* ThB₂O₅ (P2₁/m): r²SCAN formation enthalpy -3.0 eV per atom
* Lu2BeB2C2 (Cmmm): r²SCAN formation enthalpy -0.5 eV per atom
* TiNiNa₂O₄ (Pmma): r²SCAN formation enthalpy -2.3 eV per atom
* OsCs₂O₄ (P6̄2m): r²SCAN formation enthalpy -1.5 eV per atom
* Cs3Co2I9 (P63/mmc), no spin: r2SCAN+rVV10 formation enthalpy -0.9 eV per atom
* Ba2Ca2Sb2O (I4/mmm): r2SCAN+rVV10 formation enthalpy -1.9 eV per atom
* SrCdSbAs (Pnma): r²SCAN formation enthalpy -0.8 eV per atom
* BiCaK (F4̄3m): r²SCAN formation enthalpy -0.7 eV per atom
* Cs₄SbBr (P4/mmm): r2SCAN+rVV10 formation enthalpy -1.0 eV per atom
* TiMo (Fd-3m): r²SCAN formation enthalpy -0.1 eV per atom
* RhInO₄H₂ (R3̄m): r²SCAN formation enthalpy -1.2 eV per atom
* AlHF2 (Ima2): PBE formation enthalpy -2.3 eV per atom
* Fe2Ni3Pt3 (R-3m): r²SCAN formation enthalpy -0.2 eV per atom
* Ti2Ta3C4F (P3m1): r2SCAN+rVV10 formation enthalpy -1.2 eV per atom
* cesium chromium tribromide (I4/mcm): r2SCAN+U+rVV10 formation enthalpy -1.4 eV per atom
* CuMgAs (P6₃mc): r²SCAN formation enthalpy -0.4 eV per atom
* Li₅Te₂Cl (Imm2): HSEsol formation enthalpy -1.3 eV per atom
* lithium tetrafluoroborate (I4̄): HSE06 formation enthalpy -3.1 eV per atom; vs experimental value: LiBF4 (P3121): formation enthalpy -1838.4 kJ/mol, or -3.1756 eV/atom (298 K)
* Cr₁₆Co₄O₃₉ (Pmm2): r2SCAN+U formation enthalpy -1.8 eV per atom
* VTlF₄ (P4/mbm): r2SCAN+U formation enthalpy -2.8 eV per atom
* AgCs₂Cl₄ (P4/mmm): HSEsol formation enthalpy -1.4 eV per atom
* SrIr2P2 (P3221): PBE formation enthalpy -0.9 eV per atom
* silver tetrabromomercurate (Fd3̄m): r2SCAN+rVV10 formation enthalpy -0.5 eV per atom
* dithionitronium hexafluoroarsenate (C2/m): r2SCAN+D4 formation enthalpy -1.5 eV per atom; vs experimental value: (NS2)(AsF6) (phase not stated): formation enthalpy -1413.8 kJ/mol (298 K, fluorine reaction calorimetry)
* Pd₂DySi (Pnma): PBE formation enthalpy -1.0 eV per atom
* Fe₇B₃ (P6₃mc): PBE formation enthalpy -0.2 eV per atom
* Ba(OH)₂·H₂O (Pm): r2SCAN+rVV10 formation enthalpy -1.6 eV per atom; vs experimental value: Ba(OH)2(H2O) (phase not stated): formation enthalpy -298.4 kcal/mol (298 K)
* LuCo4B4 (P42/nmc), no spin: r²SCAN formation enthalpy -0.4 eV per atom
* AlFeF₆ (R3̄): r²SCAN formation enthalpy -3.2 eV per atom
* cubic inverse perovskite Ca₃SiO: PBE formation enthalpy -1.5 eV per atom
* Co₃SrO₆ (C2/m): r2SCAN+U formation enthalpy -1.6 eV per atom
* Sr2ScReO6 (I4/m): r²SCAN formation enthalpy -2.9 eV per atom